Simulation summary

crystal	case	method	remark	energy of interstitial O above the most favourable O configuration there [eV]
lateral O diffusion within the coincidence-lattice interface of Rh(111) on N-terminated TiN(111)	16:13 coincidence cell, rotation angle 13.9°, TiN strained by -0.4% and -0.4%	RPBE	the same calculation in r2SCAN missed its lab check; an idealized interface; metastable, as the host can rebuild around the defect	0.74